Simulation summary

Task: estimate the HSE06 result for Sc3P2Bi in P63/mmc (-4.5% uniaxial strain along [0001]) (remark: doubtful: the average over energy may be far from the value at the Fermi level itself, and can even change the other way).
Answer: density of states within about 0.4 eV of the Fermi energy 0.263 states/eV per atom

Q: What does PBEsol give for MgCu5S5Se in P3m1 (+1.5% biaxial strain in the (0001) plane)?
A: The density of states within about 0.4 eV of the Fermi energy is 0.668 states/eV per atom, the strain energy is 3.079 meV per atom and the avg. in-plane stress (+ = tension) is 1.823 GPa.

Q: What does PBEsol+SOC give for CrGa in Pm-3m, No. 221?
A: The density of states within about 0.4 eV of the Fermi energy is 0.944 states/eV per atom, the maximum spin magnetic moment on a single atom is 2.772 Bohr magnetons and the largest single-atom μ<sub>orb</sub> (magnitude) is 0.009 Bohr magnetons.

Task: estimate the HSE06 result for Cu<sub>3</sub>SbSe<sub>4</sub> in Pmm2, No. 25.
Answer: density of states within about 0.4 eV of the Fermi energy 0.343 states/eV per atom

Q: What does r2SCAN give for PdSn in P2<sub>1</sub>/m, No. 11?
A: The density of states within about 0.4 eV of the Fermi energy is 0.351 states/eV per atom.

Task: estimate the vdW-DF-C09 result for HfVPt2S8 in P2/m.
Answer: density of states within about 0.4 eV of the Fermi energy 0.415 states/eV per atom, spin polarization near the Fermi level 53.26 % and maximum spin magnetic moment on a single atom 1.122 Bohr magnetons

Q: What does PBEsol give for V<sub>4</sub>CdO<sub>10</sub> in Amm2, No. 38 (+1.5% uniaxial deformation along [001])?
A: The density of states within about 0.4 eV of the Fermi energy is 0.243 states/eV per atom, the spin polarization near the Fermi level is 83.33 %, the maximum spin magnetic moment on a single atom is 0.546 Bohr magnetons, the strain energy is 0.487 meV per atom and the applied uniaxial stress (σ > 0 for tension) is 0.747 GPa.

Q: What does HSE06+D3(BJ) give for TiNb<sub>3</sub>Se<sub>8</sub> in P-3m1, No. 164?
A: The density of states within about 0.4 eV of the Fermi energy is 0.376 states/eV per atom.

Q: What does BEEF-vdW give for TaW<sub>2</sub>MoSe<sub>8</sub> in Imm2, No. 44?
A: The density of states within about 0.4 eV of the Fermi energy is 0.328 states/eV per atom.

Q: What does HSE06 give for LiFe<sub>2</sub>B<sub>2</sub> in I4/mmm, No. 139?
A: The density of states within about 0.4 eV of the Fermi energy is 0.290 states/eV per atom and the maximum spin magnetic moment on a single atom is 2.425 Bohr magnetons.

Task: estimate the SOGGA11 result for ordered Ag<sub>5</sub>Te<sub>2</sub>Se<sub>0.5</sub>S<sub>0.5</sub> in C2, No. 5 (at a pressure of 4.5 GPa).
Answer: density of states within about 0.4 eV of the Fermi energy 0.352 states/eV per atom

Q: What does PBEsol give for r-TiAl<sub>2</sub> (biaxially strained by -2.4% in the (100) plane, cell otherwise fixed)?
A: The density of states within about 0.4 eV of the Fermi energy is 0.433 states/eV per atom, the strain energy is 16.95 meV per atom and the avg. in-plane stress (+ = tension) is -7.461 GPa.

Task: estimate the r2SCAN result for ordered MoReS<sub>2.5</sub>Te<sub>0.5</sub>Se in Pm, No. 6.
Answer: density of states within about 0.4 eV of the Fermi energy 0.420 states/eV per atom

Task: estimate the PBEsol result for zirconium dodecaboride in Fm-3m, No. 225 ((001) in-plane biaxial strain of +2%).
Answer: density of states within about 0.4 eV of the Fermi energy 0.103 states/eV per atom, strain energy 9.829 meV per atom and avg. in-plane stress (+ = tension) 9.950 GPa

Q: What does PBEsol+SOC give for Fe<sub>2</sub>InSi in P4/mmm, No. 123 (ferromagnetically ordered)?
A: The density of states within about 0.4 eV of the Fermi energy is 0.976 states/eV per atom, the maximum spin magnetic moment on a single atom is 0.744 Bohr magnetons and the largest single-atom μ<sub>orb</sub> (magnitude) is 0.040 Bohr magnetons.

Task: estimate the PBEsol result for rhodium dinitride in Pnnm, No. 58.
Answer: density of states within about 0.4 eV of the Fermi energy 0.445 states/eV per atom

Q: What does TASK give for MnPtSe3S in Pm (spins up-up-down)?
A: The density of states within about 0.4 eV of the Fermi energy is 0.247 states/eV per atom, the spin polarization near the Fermi level is 22.48 % and the maximum spin magnetic moment on a single atom is 3.634 Bohr magnetons.

Q: What does WC give for PtPdSi in Pnma, No. 62?
A: The density of states within about 0.4 eV of the Fermi energy is 0.185 states/eV per atom.

Q: What does AM05 give for V<sub>3</sub>Cr<sub>4</sub> in R-3, No. 148?
A: The density of states within about 0.4 eV of the Fermi energy is 0.882 states/eV per atom.

Q: What does PBEsol give for Ti<sub>3</sub>Co<sub>2</sub>Si<sub>3</sub> in Cmcm, No. 63 (+1.2% uniaxial deformation along [010])?
A: The density of states within about 0.4 eV of the Fermi energy is 0.787 states/eV per atom, the strain energy is 1.042 meV per atom and the applied uniaxial stress (σ > 0 for tension) is 2.386 GPa.

Q: What does SCAN give for Ni<sub>2</sub>Pd<sub>4</sub>Cu<sub>3</sub>Sn<sub>3</sub> in P3m1, No. 156 (at a pressure of 4 GPa)?
A: The density of states within about 0.4 eV of the Fermi energy is 0.447 states/eV per atom.

Q: What does PBEsol give for PdGe2 in Cmce (+4.5% uniaxial strain along [001], other dimensions held)?
A: The density of states within about 0.4 eV of the Fermi energy is 0.374 states/eV per atom, the strain energy is 18.69 meV per atom and the applied uniaxial stress (σ > 0 for tension) is 7.271 GPa.

Q: What does r2SCAN give for pyrochlore Y<sub>2</sub>V<sub>2</sub>O<sub>7</sub> (remark: doubtful)?
A: The density of states within about 0.4 eV of the Fermi energy is 0.466 states/eV per atom.

Task: estimate the r2SCAN result for Ta<sub>3</sub>Nb<sub>4</sub>C<sub>2</sub>N<sub>5</sub> in R3m, No. 160 (at a pressure of 8 GPa).
Answer: density of states within about 0.4 eV of the Fermi energy 0.359 states/eV per atom